PBE+rVV10L predicts that V_Se^{×} in TaMoS2Se2 [P-6m2, #187] (24-atom cell) has a D(E) averaged from about 0.4 eV below to about 0.4 eV above EF of 0.436 states/eV per atom.

r2SCAN predicts that V_N^{×} (site 1 of 2) in TaNbN [P31m, #157] (27-atom cell) has a D(E) averaged from about 0.4 eV below to about 0.4 eV above EF of 0.477 states/eV per atom.